DFT results

At the DFT-r2SCAN level, a (010) slab of LaYScAlO6 [P21] shows a surface energy per unit area of 1.41 J/m^2.
At the DFT-r2SCAN level, a (001) slab of Zr3P [I-4] shows a surface energy per unit area of 1.85 J/m^2.
According to DFT-r2SCAN, a (10-11) slab of NaCuSi3S7 [P31] has a surface energy per unit area of 0.40 J/m^2.
According to DFT-r2SCAN, a (110) slab of ScRh4Si2 [Pnma] has a surface energy per unit area of 2.09 J/m^2.
At the DFT-r2SCAN level, a (2-1-12) slab of ZnCr4Se3S [P-31m] shows a surface energy per unit area of 0.48 J/m^2.
At the DFT-r2SCAN level, the (102) surface of MnFe5RhPt [P4mm] shows a surface energy per unit area of 2.27 J/m^2.
At the DFT-r2SCAN level, a (001) slab of Lu2Mo4Ga3C3 i-MAX phase shows a surface energy per unit area of 2.03 J/m^2.
According to DFT-r2SCAN, a (103) slab of CaErIr2 [P4/mmm] has a surface energy per unit area of 1.53 J/m^2.